{"compound": "α-cristobalite SiO2(101) with 4.9 single silanols per nm²", "system": "band of the bend of OH bonded to Al (mixed with the symmetric Al-O stretch of OH bonded to Al; skeletal bend at Al bonded to four O; the higher in wavenumber of 2 such; one mode per cell) at the reacting site before the step Al-O-H* + HfCl4 → Al-O-HfCl3* + HCl (earlier: AlMe3 monomer binds at O-H and loses Me as CH4, then H2O replaces the grafted group's Me with OH, releasing CH4 (twice)), 1.6 nm² cell", "method": "DFT (PBEsol)", "remark": "such values missed their lab check in r2SCAN+rVV10; less sure, as it couples to atoms that were held", "harmonic vibrational wavenumber ν̃ [cm^-1]": 791}